Calculated properties

Calculations on Mn2SrN4 (I422, tetragonal) with HSE06 yield a calculated band gap of 1.71 eV. With r²SCAN+D4, we obtain for Bi4Li2Te (R-3m, rhombohedral) a calculated band gap of 0.00 eV.